CaSn₃PbS₅ (space group No. 44) / vdW-DF3-opt1 (remark: doubtful: it includes the strain energy of another functional's geometry) / formation energy referenced to the Immm phases of CaPb₄S₅ and CaSn₄S₅: -0.058 meV atom⁻¹